## Si0.5Ge0.5(100)-(2×1), with one H on each dimer atom versus amorphous SiO2 with 4.1 OH per nm², initial uptake of HfCl4 after the inhibitor (dimethylamino)trimethylsilane (100 Pa; a full layer wherever it stays), precursor at 10 Pa
transition-state theory on ωB97M-V//r2SCAN+rVV10 (no better than guessing on published processes) results
remark: r2SCAN+rVV10 missed its lab check on sticking probabilities; first steps on ideal surfaces, not a film's selectivity; one patch of a glass that a learned potential made; the limits are for a further step that takes 1 s or no time; the slab has a lower form; this approach missed its lab check on selectivity; uptake on SiO2 may be too high
lower bound of the base-10 logarithm of the relative uptake rate on hydrogen-terminated SiGe versus SiO2 at 150 °C: -4.8
lower bound of the base-10 logarithm of the relative uptake rate on hydrogen-terminated SiGe versus SiO2 at 250 °C: -3.6
log10 relative uptake rate on H-terminated SiGe vs. SiO2 at 150 °C (upper limit): -1.3
log10 relative uptake rate on H-terminated SiGe vs. SiO2 at 250 °C (upper limit): -0.9